Simulation summary

At the PBE+D3(BJ)+SOC level, ZnCdBr₂I₂ (#25) (remark: doubtful) shows a directionally averaged hole effective mass (harmonic mean) of 0.604 m0.
According to PET-OMat-S (machine-learned potential), ZrBaTe₃ (#194) has a volume per atom of 35.1 Å³/atom.
According to r2SCAN+rVV10+SOC, trigonal Te (P3121) (at 4 GPa) has a lowest q = 0 optical phonon frequency ν_opt (minus sign if imaginary) of 87.41 cm^-1.
According to DFT (PBEsol), a free-standing 2D crystal of GaSe (remark: doubtful) has a directionally averaged hole effective mass (harmonic mean) of 3.213 m0.
At the PBE+D3(BJ) level, PtSnHf₂S₈ (#10) (-2.4% uniaxial strain parallel to [100]) shows a directionally averaged hole effective mass (harmonic mean) of 0.672 m0, an E_strain of 5.482 meV per atom and an applied uniaxial stress (σ > 0 for tension) of -3.412 GPa.
According to rev-vdW-DF2, SrSnF4 (P4/nmm) has a directionally averaged hole effective mass (harmonic mean) of 2.251 m0.
At the DFT (PBEsol) level, NaAsSe2 (R-3m) shows a C33 of 66.17 GPa, a C44 of 25.67 GPa, a Poisson's ratio (Hill) of 0.246, a longitudinal acoustic velocity (polycrystalline average) of 4.186 km s⁻¹, a polycrystalline transverse sound velocity of 2.428 km s⁻¹ and a Debye temperature (elastic) of 283.5 K.
According to DFT (PBE), CaSi (Cmcm) (on the lattice of SrSi) has a calculated electronic band gap of 0.00 eV.
At the WC level, Fe3GaP (Pm-3m) shows a total magnetic moment per atom of 1.05 Bohr magnetons per atom.
At the MS2 level, BiCuBr₄ (#166) shows a calculated minimum direct energy gap of 0.811 eV.
According to r2SCAN meta-GGA, MoTiCrN₃ (#156) has a total magnetic moment per atom of 0.38 Bohr magnetons per atom.
According to DFT (PBEsol), ScYN₂ (#156) (under biaxial strain of +2% in the (0001) plane) has a calculated electronic band gap of 0.00 eV.
At the RPBE level, Zn₂CdS₃ (#156) (-2.4% uniaxial strain parallel to [11̄00]) shows a CBM effective mass of 0.17 m0.
According to WC, InGaTe2 (P-6m2) (remark: doubtful: the gap is so narrow that the bands may be crossed or inverted) has a calculated electronic band gap of 0.12 eV.
At the rSCAN level, Sn₂Se₃Te (#156) (using the Mo₂Se₃Te cell parameters) shows an average DOS within approximately ±0.2 eV of the Fermi level of 0.509 states/eV per atom.
According to MACE-MPA-0 (machine-learned potential), CuLiO (#67) has a bulk modulus K of 71 GPa.